Computed values

When the Se interstitial in Ag₃Pd₆Te (P2₁/m, #11) is calculated with r²SCAN (remark: with the framework broken), the binding energy of a single interstitial Se atom is -1.17 eV. When the (110) facet of K₂Sb₄S₇ (C2/c, #15) is calculated with r2SCAN+rVV10, the ionization energy is 5.28 eV. We ran r²SCAN on the (112) surface of Sc2Cu2Si3 (Cmcm) and found that its work function φ is 4.27 eV. When Mg3CdS4 (P-43m) is calculated with r²SCAN, the G-modulus is 20 GPa and the Young's modulus is 54 GPa. When the (102) facet of AlCd₂AgS₄ (I4̄2m, #121) is calculated with r²SCAN, the surface energy γ is 0.53 J m-2. We ran r²SCAN on the (112) facet of Zn₂CuBa (Cmcm, #63) and found that its surface energy γ is 0.72 J m-2. We ran r2SCAN+rVV10 on In15WSe16S8 (Cm) (remark: the magnetic order is undecided) and found that its net magnetic moment μ is 0.07 μB/atom. When Fe15Ge8O36 (P-1) is calculated with r2SCAN+U, the net magnetic moment μ is 0.00 μB/atom.